{"compound": "Ti₂InN", "space_group": "#194", "system": "substitutional Ag on the Ti site, sublattice concentration 1/16", "method": "r²SCAN", "mean density of states in a window of roughly ±0.4 eV centred on E_F [states/eV per atom]": 0.480}
{"compound": "Ag3In", "space_group": "I4/mmm", "method": "HSEsol", "remark": "doubtful: the k-mesh, or the interpolation on it, may be too coarse", "mean density of states in a window of roughly ±0.4 eV centred on E_F [states/eV per atom]": 0.261}
{"compound": "HfPd9Bi2", "space_group": "P4/mmm", "system": "neutral Bi-on-Pd antisite (site 1 of 4), 24-atom cell", "method": "HSE06", "mean density of states in a window of roughly ±0.4 eV centred on E_F [states/eV per atom]": 0.530}
{"compound": "Ca3ZnAl3Ge2", "space_group": "P31m", "method": "r²SCAN", "mean density of states in a window of roughly ±0.4 eV centred on E_F [states/eV per atom]": 0.290}